Simulation summary

formula	method	permanent dipole moment [D]	E_HOMO [eV]	calculated frontier orbital energy gap [eV]	zero-point vibrational energy (ZPVE) [kJ mol⁻¹]	S°(298 K) [J/(mol K)]	harmonic frequency of the strongest IR band [cm⁻¹]
gaseous [Ti(OiPr)4]2	PBE0-D3(BJ)	0.98	-7.21	6.38	2071.7	1118	1030